First-principles data

GeSb2Se2Te2 (R3m), 2D sheet, 2 monolayers / optB88-vdW / calculated Eg 0.00 eV
TiSeTe (P-6m2) / rev-vdW-DF2 / electronic DOS in a window of about ±0.4 eV centered on the Fermi energy 0.699 states/eV per atom
SiO2 (I41/amd), (100) face, slab thickness = 5.3 Å / LDA / electron affinity χ 3.06 eV; vs measured: SiO2 (amorphous): electron affinity 0.9 eV (298 K)
Y3ScIn2N6 (Pmmm) / r²SCAN / calculated Eg 0.85 eV
TiHf2N3 (C2/m) / GGA-PBEsol / a 5.411 angstrom / b-axis length 9.362 angstrom / unit-cell edge length c 3.128 angstrom / ρ 11.47 g cm⁻³ / mean nearest-neighbour distance 2.194 angstrom / average bond length from Ti to its 6 closest atoms 2.199 angstrom
LiBaTeF (P4/nmm) / GGA-PBEsol / a 4.467 angstrom / unit-cell edge length c 9.616 angstrom / ρ 5.035 g cm⁻³ / mean nearest-neighbour distance 2.711 angstrom / minimum interatomic distance 2.649 angstrom
SnZrHf2O8 (Cm) / r²SCAN / cell volume per atom 14.0 Å^3/atom
Nb4Ta2C3N3 (P3m1), substitutional Si impurity at the C site (site 3 of 3), x_Si = 11.1% / GGA-PBE / a 3.069 angstrom / unit-cell edge length c 16.60 angstrom / ⟨d⟩ from the doped site to its 6 NNs 2.402 angstrom / ΔV_atom/V_atom 2.778 %
Ti2InC (P63/mmc) / PW91 / electronic DOS in a window of about ±0.4 eV centered on the Fermi energy 0.384 states/eV per atom
Ge3SiO8 (C2) / HSE06@PBE / calculated width of the largest electronic gap close to EF 5.767 eV / calculated HOMO-LUMO energy gap ΔEHL 5.767 eV
LaYAl2O6 (R32) / LAK / cell volume per atom 10.8 Å^3/atom
TaAsP (C2/m) / PET-OMat-S (machine-learned potential) / wavenumber of the lowest-lying optical phonon at the Brillouin zone centre (negative if imaginary) 117.2 1/cm
AlGaSbAs (R3m), (11-20) face, slab thickness = 8.3 Å / r²SCAN / E_surf 0.63 J/m^2
Zr3HfO8 (P-4m2) / revTPSS / calculated width of the largest electronic gap close to EF 4.247 eV / calculated HOMO-LUMO energy gap ΔEHL 4.247 eV
Al2Sc3N5 (C2/m), (100) face, slab thickness = 4.4 Å / r²SCAN / E_surf 3.54 J/m^2
Si2CGe (P1), As substituting for Ge (site 3 of 3), 1 in 6 / GGA-PBEsol / substitution energy 0.05 eV
GaInP2 (Cm), substitutional As impurity at the P site (site 2 of 6), 1 out of 18 / MACE-MPA-0 (machine-learned potential) / substitution energy 0.13 eV
NiAs-type CrTe (P63/mmc), (10-10) face, slab thickness = 7.0 Å / MACE-MPA-0 (machine-learned potential) / E_surf 0.41 J/m^2
Ta2YLaO8 (P2), substitutional Zr impurity at the Ta site (site 1 of 2), 1 out of 4 / GGA-PBEsol / a 5.222 angstrom / b-axis length 5.535 angstrom / unit-cell edge length c 5.403 angstrom / ⟨d⟩ from the doped site to its 6 NNs 2.121 angstrom / ΔV_atom/V_atom 0.674 %
C15 Zn2Hf (Fd-3m), substitutional Zr impurity at the Hf site, 1 out of 8 / GGA-PBEsol / electronic DOS in a window of about ±0.4 eV centered on the Fermi energy 0.915 states/eV per atom
SnGeSTe (Cm), (010) face, slab thickness = 6.3 Å / GGA-PBEsol / calculated Eg 0.51 eV
NiO (Fm-3m), (110) face, slab thickness = 4.5 Å / optB86b-vdW (remark: not the ground state) / work function 4.93 eV; vs measured: NiO (Fm-3m): work function 6.3 eV (photoemission spectroscopy)
ZrPbS2F2 (P4mm), 2D sheet, 3 monolayers / PBE+D3(BJ) / calculated Eg 0.00 eV
Fe (Fm-3m) / GGA-PBE (remark: doubtful) / electronic DOS in a window of about ±0.2 eV centered on the Fermi energy 1.601 states/eV per atom / ⟨vF⟩ 3.768 10⁵ m/s / maximum spin magnetic moment on a single atom 0.005 μ_B; vs measured: Fe (γ (fcc), Fm-3m): ordered moment 0.7 μB (for Fe, approximate, metastable γ-Fe at low temperature)
Ga3PAs2 (P63mc), (10-10) face, slab thickness = 3.4 Å / GGA-PBEsol / mean nearest-neighbour distance 2.352 angstrom / height difference between the highest and lowest nuclei in the film 2.102 angstrom / minimum interatomic distance 2.292 angstrom
InGa2P2Sb (P3m1) / GGA-PBEsol / electronic DOS in a window of about ±0.2 eV centered on the Fermi energy 0.158 states/eV per atom
Ni3CoSi8 (C2/m), neutral Si-site vacancy (site 1 of 4), calculated in a cell of 36 atoms / r²SCAN / electronic DOS in a window of about ±0.4 eV centered on the Fermi energy 0.206 states/eV per atom
MoW3Se6Te2 (P3m1) / rev-vdW-DF2 / calculated width of the largest electronic gap close to EF 0.407 eV / calculated HOMO-LUMO energy gap ΔEHL 0.407 eV
In2GaP2As (P3m1), neutral P-site vacancy (next to 1 Ga and 3 In), calculated in a cell of 24 atoms / LDA (remark: doubtful: the moment doesn't fit the electron count, so bands are partly filled on this k-mesh) / total magnetization of the cell 0.726 μ_B / maximum spin magnetic moment on a single atom 0.060 μ_B
AlFe3 (Fm-3m) / GGA-PBE / electronic DOS in a window of about ±0.2 eV centered on the Fermi energy 0.904 states/eV per atom / ⟨vF⟩ 2.528 10⁵ m/s / spin polarisation in the vicinity of the Fermi level -47.03 % / maximum spin magnetic moment on a single atom 2.387 μ_B; vs measured: ordered moment 2.14 μB (ordered bcc, for Fe, Fe site with eight Fe neighbours)
WTeMo2O12 (Cm) / LAK / electron effective mass 0.59 mₑ
Sn2NbTiBa4O12 (I4/mmm) / MACE-MPA-0 (machine-learned potential) / K0 129 GPa